| Crystal | Symmetry | System | Theory | Mean outward shift of the defect site's first shell of neighbours [Å] | Largest shift of a host atom [Å] |
|---|---|---|---|---|---|
| HfZr$_{2}$TiO$_{8}$ | P$\bar{4}$2m, No. 111 | neutral Zr monovacancy (V$_\text{Zr}$), cell size N$_{atoms}$ = 24 | PBEsol | 0.203 | 0.251 |
| CuZn | R$\bar{3}$m, No. 166 | neutral Cu monovacancy (V$_\text{Cu}$), cell size N$_{atoms}$ = 32 | PBEsol | -0.019 | 0.051 |
| Ga$_{3}$P$_{2}$Sb | P3m1, No. 156 | neutral antisite Sb on the P sublattice (Sb$_\text{P}$) (site 2 of 2), cell size N$_{atoms}$ = 24 | PBEsol | 0.170 | 0.182 |
| Si$_{2}$CGe | P3m1, No. 156 | neutral antisite C on the Si sublattice (C$_\text{Si}$) (3-fold site), cell size N$_{atoms}$ = 36 | PBE | -0.335 | 0.336 |